HfO2:Ni (3.12 cat%) in the monoclinic P21/c phase with compensating V_O on 1.56% of sites (stress-free, one quasi-random Hf31NiO63 cell) was studied in DFT (PBEsol) (remark: not checked against measurements), where its calculated bandgap (counting any defect levels) equals 0.8 eV.